First-principles data

According to PBEsol+DMFT, the point defect Ti_{Ca} in brownmillerite Ca2Al2O5 (1/8 substitution) has a maximum PM-phase persistent d-shell moment of 1.926 Bohr magnetons and a max. instantaneous d moment of 2.037 Bohr magnetons.

At the PBEsol+DMFT level, the point defect Al_{Mn} (3-fold site) in Mn23C6 (manganese carbide) in Fm-3m, cubic (1/23 substitution) shows a maximum PM-phase persistent d-shell moment of 0.873 Bohr magnetons and a max. instantaneous d moment of 2.235 Bohr magnetons.

At the PBEsol+DMFT level, the (0 0 1) surface plane of MgFeF4 (magnesium iron fluoride) in C2/c, monoclinic (3.6 Å thick film) shows a maximum PM-phase persistent d-shell moment of 3.924 Bohr magnetons and a max. instantaneous d moment of 3.933 Bohr magnetons.

At the PBEsol+DMFT level, the (1 1 1) surface plane of Pd2Ni6N (palladium nickel nitride) in Fm-3m, cubic (8.4 Å thick film) shows a maximum PM-phase persistent d-shell moment of 0.494 Bohr magnetons, a max. instantaneous d moment of 1.074 Bohr magnetons and a mass enhancement m*/m of 2.306.

At the PBEsol+DMFT level, the Zr-Co-Al-Sn compound Zr3CoAl3Sn2 in P-62m, hexagonal shows a maximum PM-phase persistent d-shell moment of 0.412 Bohr magnetons, a max. instantaneous d moment of 1.420 Bohr magnetons and a mass enhancement m*/m of 1.247.

At the PBEsol+DMFT level, V3FeGaSe8 (vanadium iron gallium selenide) in R3m, rhombohedral shows a maximum PM-phase persistent d-shell moment of 1.382 Bohr magnetons and a max. instantaneous d moment of 2.193 Bohr magnetons.

According to PBEsol+DMFT, the (11-20) surface plane of Co-Cu compound CoCu in R-3m, rhombohedral (5.0 Å thick film) has a maximum PM-phase persistent d-shell moment of 1.354 Bohr magnetons, a max. instantaneous d moment of 1.774 Bohr magnetons and a mass enhancement m*/m of 3.038.

According to PBEsol+DMFT, the point defect W_{Fe} in tetrataenite (NiFe) (1/16 substitution) has a maximum PM-phase persistent d-shell moment of 2.292 Bohr magnetons and a max. instantaneous d moment of 2.617 Bohr magnetons.

At the PBEsol+DMFT level, MnGaAl in Amm2 shows a maximum PM-phase persistent d-shell moment of 1.178 Bohr magnetons and a max. instantaneous d moment of 2.212 Bohr magnetons.

According to PBEsol+DMFT, the point defect Fe_{Sn} in Mn-Co-Sn compound Mn2CoSn in F-43m, cubic (25% Fe substitution) has a maximum PM-phase persistent d-shell moment of 3.475 Bohr magnetons and a max. instantaneous d moment of 3.631 Bohr magnetons.

At the PBEsol+DMFT level, CrTiHfN3 (chromium titanium hafnium nitride) in P3m1, trigonal (remark: not the ground state) shows a maximum PM-phase persistent d-shell moment of 2.397 Bohr magnetons and a max. instantaneous d moment of 2.741 Bohr magnetons.

According to PBEsol+DMFT, the point defect Mo_{Mg} in chalcopyrite MgSiP2 in I-42d, tetragonal (10% Mo substitution) has a maximum PM-phase persistent d-shell moment of 0.122 Bohr magnetons and a max. instantaneous d moment of 1.537 Bohr magnetons.

At the PBEsol+DMFT level, a neutral Fe vacancy (site 1 of 4) in Ti3Fe8Al in P3m1 (36-atom cell) shows a maximum PM-phase persistent d-shell moment of 1.313 Bohr magnetons and a max. instantaneous d moment of 2.153 Bohr magnetons.

At the PBEsol+DMFT level, MoGe5N8 in Pmna, orthorhombic (well-separated dopants) shows a maximum PM-phase persistent d-shell moment of 1.595 Bohr magnetons and a max. instantaneous d moment of 2.143 Bohr magnetons.

According to PBEsol+DMFT, CrRh2Te4 (chromium rhodium telluride) in C2/m, monoclinic has a maximum PM-phase persistent d-shell moment of 3.502 Bohr magnetons and a max. instantaneous d moment of 3.719 Bohr magnetons.

At the PBEsol+DMFT level, the point defect Sc_{Pt} in L10 CoPt (1/16 substitution) shows a maximum PM-phase persistent d-shell moment of 1.204 Bohr magnetons and a max. instantaneous d moment of 1.772 Bohr magnetons.

At the PBEsol+DMFT level, the point defect V_{Ti}^{×} (site 2 of 2) in Ti4Ta3NbC8 (titanium tantalum niobium carbide) in P-1, triclinic (calculated in a cell of 32 atoms) shows a maximum PM-phase persistent d-shell moment of 0.058 Bohr magnetons and a max. instantaneous d moment of 1.641 Bohr magnetons.

At the PBEsol+DMFT level, Co5Ga4Al in P4/mmm shows a maximum PM-phase persistent d-shell moment of 0.209 Bohr magnetons, a max. instantaneous d moment of 1.368 Bohr magnetons and a mass enhancement m*/m of 1.467.

According to PBEsol+DMFT, Co substituting for Ga in TlSe-type InGaTe2 in I4/mcm (1 in 8) has a maximum PM-phase persistent d-shell moment of 2.839 Bohr magnetons and a max. instantaneous d moment of 2.893 Bohr magnetons.

According to PBEsol+DMFT, Bi substituting for Ca in CaV2O5 in P21/m (1 in 4) has a maximum PM-phase persistent d-shell moment of 1.212 Bohr magnetons and a max. instantaneous d moment of 1.726 Bohr magnetons.

According to PBEsol+DMFT, the point defect V_{C}^{×} in Mn4AlSnC2 (manganese aluminum tin carbide) in P-6m2, hexagonal (calculated in a cell of 32 atoms) (remark: not the ground state) has a maximum PM-phase persistent d-shell moment of 2.712 Bohr magnetons and a max. instantaneous d moment of 3.097 Bohr magnetons.

At the PBEsol+DMFT level, Rh substituting for Mo in scheelite-type SrMoO4 in I41/a (25% Rh) shows a maximum PM-phase persistent d-shell moment of 0.565 Bohr magnetons and a max. instantaneous d moment of 1.529 Bohr magnetons.

At the PBEsol+DMFT level, the (100) surface of VNi2Ga in I4/mmm (3.9 Å film) shows a maximum PM-phase persistent d-shell moment of 0.723 Bohr magnetons, a max. instantaneous d moment of 2.111 Bohr magnetons and a mass enhancement m*/m of 1.532.

According to PBEsol+DMFT, a neutral Fe vacancy in Sr3Fe2GaO9 in P-3m1 (45-atom cell) has a maximum PM-phase persistent d-shell moment of 2.892 Bohr magnetons and a max. instantaneous d moment of 3.159 Bohr magnetons.